DFT results

Formula & Symmetry & Case & Method & Remark & Maximum zone-center phonon frequency (no LO-TO splitting) [cm-1] \\
\hline
InBNP & P3m1 & at 10 GPa & r2SCAN & without LO-TO splitting & 971 \\